Calculated properties

| Compound | Symmetry | Case | Functional | Remark | Result | lab value |
|---|---|---|---|---|---|---|
| antiperovskite Mn4N | Pm-3m | - | DFT-LDA | - | net moment 0.33 μB/atom | saturation moment per atom 0.2 μB (0 K) |
| GaAl₄Sb₂As₃ | I4̄m2 | - | SG4 | - | mean electron mass 0.14 m_e | - |
| C₃₂H₂₂CuN₈O₄S₄ | P1 | at 4 GPa | AK13 | doubtful | mean electron mass 2.84 m_e | - |
| Ni2ZnSi2 | C2/m | - | DFT-LDA | - | volume 13.2 Å³/atom | - |
| Au₂InGa₂ | P6₃/mmc | +3% uniaxial strain along [0001] | CHGNet 0.3.0 (machine-learned potential) | - | energy relative to the unstrained cell 0.727 meV/atom; uniaxial stress, positive in tension 0.174 GPa | - |
| ZrNi2Sn | Fm-3m | - | r²SCAN | - | energy of formation -0.51 eV/atom | - |
| Au₂InSn | Pm | Pm order with 100% unlike pairs | GGA-PBEsol | - | volume 22.4 Å³/atom | - |
| PtCu₃ | P4/nmm | - | r²SCAN | - | density 12.80 g/cm³; mean distance to the nearest neighbour 2.519 Å; lattice constant a 2.723 Å; lattice constant c 13.50 Å; mean distance from the Pt site to its 12 nearest neighbours 2.724 Å | - |